Crystal  System  Theory  Remark  Result
a regular Ge-Ge bond near the interface of GeO2 on Ge(001)  1.1 Å into the Ge from interface 1, total charge 0, reaction: among the atoms of Ge-Ge + NH3, a step that breaks Ge-Ge, Ge-Ge, Ge-N and N-H and forms Ge-H, Ge-N and Ge-H  r2SCAN+rVV10  one path at one site in one model; a more direct path may be much lower; not checked against measurements  apparent activation energy relative to the separated neutral site and gas-phase NH3 2.64 eV
regular Ga-O bond near the a-Al2O3/a-In3GaZn2O8 interface  0.4 Å into the amorphous Al2O3 from interface 1, total charge 0, reaction: Ga-O + NH3 → Ga-NH2 + H-O  HSE  one path at one site in one model; a doubtful saddle; no saddle lies above both ends; not checked against measurements  apparent activation energy relative to the separated neutral site and gas-phase NH3 1.96 eV
regular Zn-O bond near the a-SiO2/a-InGaZnO4 interface  0.6 Å into the amorphous SiO2 from interface 1, total charge 0, reaction: among the atoms of Zn-O + NH3, a step that breaks In-O, In-O, Zn-O, Zn-O, Zn-O, Si-N and N-H and forms In-O, Zn-N, Zn-O, Zn-N and O-H  HISS  one path at one site in one model; a more direct path may be much lower; may include a change elsewhere in the stack; not checked against measurements  apparent activation energy relative to the separated neutral site and gas-phase NH3 3.63 eV
a regular Si-Si bond near the interface of SiO2 on Si0.75Ge0.25(001) strained to Si  1.6 Å into the Si0.75Ge0.25 from interface 1, total charge 0, reaction: Si-Si + NH3 → Si-NH2 + H-Si  r2SCAN+rVV10  one path at one site in one model; not checked against measurements  apparent activation energy relative to the separated neutral site and gas-phase NH3 2.46 eV; final-state energy relative to the isolated neutral site and gas-phase NH3 0.77 eV